Calculated properties

According to DFT (PBEsol), cubic ZrCuGa [F4̄3m, No. 216] has a density of states within about 0.2 eV of the Fermi level of 0.073 states/eV per atom, a shear modulus (Hill average) of 64.94 GPa, a Young's modulus (Hill average) of 166.1 GPa, an elastic constant C11 of 213.8 GPa, an elastic constant C12 of 80.70 GPa and an elastic constant C44 of 63.88 GPa.
At the hybrid DFT (HSE06) level, the trigonal Co₂Ag (101̄0) surface [P3̄m1, No. 164] (9.1 Å film) (remark: doubtful: the cells may be in different spin or electronic states, so their differences needn't come from the stated change) shows a density of states within about 0.2 eV of the Fermi level of 0.326 states/eV per atom, a spin polarisation near the Fermi level of -24.07 % and a largest spin moment on one atom of 2.148 μB.
According to HSE12s, RhPd3 [I4/mmm] has a density of states within about 0.2 eV of the Fermi level of 0.630 states/eV per atom, a spin polarisation near the Fermi level of -76.05 % and a largest spin moment on one atom of 1.645 μB.
At the mBEEF level, the tetragonal Co₂NiAl (100) surface [I4̄m2, No. 119] (5.4 Å film) shows a density of states within about 0.2 eV of the Fermi level of 0.550 states/eV per atom, a spin polarisation near the Fermi level of -18.45 % and a largest spin moment on one atom of 1.810 μB.
According to OFR2, Pd4AuSn [C2/m] has a density of states within about 0.2 eV of the Fermi level of 0.419 states/eV per atom.
According to r²SCAN+D3(BJ), 1T-TiTe₂ has a density of states within about 0.2 eV of the Fermi level of 0.421 states/eV per atom and a mean Fermi velocity of 4.035 10⁵ m/s.
According to HLE17, the tetragonal LaPdGe₂Si (100) surface [I4mm, No. 107] (4.4 Å film) (remark: doubtful) has a density of states within about 0.2 eV of the Fermi level of 0.694 states/eV per atom.
According to hybrid DFT (HSE06), the rhombohedral RhCoPt₂ (112̄0) surface [R3̄m, No. 166] (5.4 Å film) has a density of states within about 0.2 eV of the Fermi level of 0.360 states/eV per atom, a spin polarisation near the Fermi level of -50.55 % and a largest spin moment on one atom of 2.454 μB.
At the HSE03 level, rhombohedral RbPdF₆ [R3̄m, No. 166] (remark: doubtful: the cells may be in different spin or electronic states, so their differences needn't come from the stated change) shows a density of states within about 0.2 eV of the Fermi level of 0.839 states/eV per atom.
At the hybrid DFT (HSE06) level, the (001) surface of Ag2Al [P4/nmm] (12.0 Å film) shows a density of states within about 0.2 eV of the Fermi level of 0.405 states/eV per atom.
At the BEEF-vdW level, a (100) film of Mn2Pt5Zn (about 8 Å thick ({110} on the underlying cubic axes), with V for the outermost Mn) shows a density of states within about 0.2 eV of the Fermi level of 0.673 states/eV per atom, a spin polarisation near the Fermi level of 28.12 % and a largest spin moment on one atom of 3.869 μB.
According to DFT (r2SCAN), tetragonal LaPt₂B₂C [I4/mmm, No. 139] has a density of states within about 0.2 eV of the Fermi level of 0.338 states/eV per atom.
At the DFT (PBEsol) level, the monoclinic Y₅CS₅ (100) surface [C2/m, No. 12] (5.7 Å film) shows a density of states within about 0.2 eV of the Fermi level of 0.362 states/eV per atom.
According to HISS, the orthorhombic Y₆Rh₅Cu (010) surface [Cmmm, No. 65] (14.3 Å film) has a density of states within about 0.2 eV of the Fermi level of 0.519 states/eV per atom.
According to hybrid DFT (HSE06), the tetragonal LaRu₂GeSi (100) surface [I4mm, No. 107] (8.5 Å film) has a density of states within about 0.2 eV of the Fermi level of 0.643 states/eV per atom.
At the DFT (r2SCAN) level, rhombohedral Ba₂PtSi [R3m, No. 160] shows a density of states within about 0.2 eV of the Fermi level of 0.706 states/eV per atom and a mean Fermi velocity of 2.903 10⁵ m/s.